Calculated properties

HSE06 predicts that rhombohedral ordered Rb<sub>0.5</sub>Na<sub>0.5</sub>NiCl<sub>4</sub> [R-3, #148] has a calculated least direct gap of 2.62 eV.
r2SCAN gives monoclinic BaMgZn [P2<sub>1</sub>/c, #14] a formation energy of -0.12 eV/atom.
r2SCAN+rVV10 gives rhombohedral SrMgAsBr [R-3m, #166] a nearest neighbours (Mg–As) of 2.68 Å and a nearest neighbours (Sr–Br) of 3.02 Å.
r2SCAN gives NiCu4ZnAl2 [P4/mmm] a nearest neighbours (Cu–Al) of 2.57 Å, a nearest neighbours (Ni–Cu) of 2.57 Å and a nearest neighbours (Zn–Al) of 2.58 Å.
r2SCAN predicts that monoclinic La<sub>2</sub>NiGa<sub>3</sub> [Cm, #8] has a states at the Fermi level per eV per atom of its element (La 5d) of 0.71, a states at the Fermi level per eV per atom of its element (La 4f) of 0.090, a states at the Fermi level per eV per atom of its element (Ni 3d) of 0.71, a states at the Fermi level per eV per atom of its element (Ga 4s) of 0.038 and a states at the Fermi level per eV per atom of its element (Ga 4p) of 0.45.
r2SCAN predicts that monoclinic AuZn<sub>2</sub>Sn [Cm, #8] has a unscreened plasma energy of free electrons of 7.22 eV, a least unscreened plasma energy over polarisations of 6.64 eV, a lowest plasmon of 11.83 eV, a plasmonic quality −ε1/ε2 at 633 nm of 0.80, a sunlight absorbed by an opaque piece of 24 % and a daylight through a 10 nm film of 18 %.
r2SCAN predicts that orthorhombic LiCe<sub>2</sub>N<sub>3</sub> [Immm, #71] has a distance to the next valence band of 0.64 eV.
r2SCAN gives orthorhombic YOS [Cmce, #64] a field gradient Vzz (S) of 25.2 ×10²¹ V/m², a field gradient's asymmetry (S) of 0.05, a quadrupole coupling size (S) of 42.2 MHz and a highest NQR line (S) of 21.1 MHz.
r2SCAN gives monoclinic Hf<sub>3</sub>ZnGa<sub>3</sub> [C2/m, #12] a states at Fermi level with spin-orbit coupling of 0.40 per eV per atom.
r2SCAN gives Sc4InBiN2 [P-6m2] a states at Fermi level with spin-orbit coupling of 0.48 per eV per atom.
r2SCAN+U predicts that monoclinic Fe<sub>2</sub>(PO<sub>4</sub>)Cl [C2/c, #15] has an electron density of states mass of 10 m_e, an effective density of conduction states at 300 K of 8.2e+20 per cm³, a distance to the next conduction band of its spin of 0.12 eV, a distance to the conduction bottom of the other spin of 0.08 eV, a hole mass of 35 m_e and a hole density of states mass of 9.4 m_e.
HSE06 predicts that monoclinic Mn<sub>2</sub>Si(P<sub>2</sub>O<sub>7</sub>)<sub>2</sub> [C2/c, #15] has a calculated least direct gap of 5.58 eV.
r2SCAN gives monoclinic RbCO<sub>2</sub>N<sub>4</sub> [C2/c, #15] a formation energy of -0.17 eV/atom.
r2SCAN+rVV10 gives monoclinic CoRhTe<sub>4</sub> [P2/m, #10] an interband ε2 (3 eV) of 11 and an interband ε2 (5 eV) of 6.3.
r2SCAN gives orthorhombic Sc<sub>2</sub>PdSi [Amm2, #38] a states at the Fermi level per eV per atom of its element (Sc 3d) of 0.58, a states at the Fermi level per eV per atom of its element (Pd 4d) of 0.096 and a states at the Fermi level per eV per atom of its element (Si 3p) of 0.29.
r2SCAN+rVV10 predicts that AcZnGeI [R-3m] has an energy above hull of 69 meV/atom, a cohesive energy of 3.71 eV/atom, a density of 6.58 g/cm³ and a formation energy with spin-orbit coupling of -0.944 eV/atom.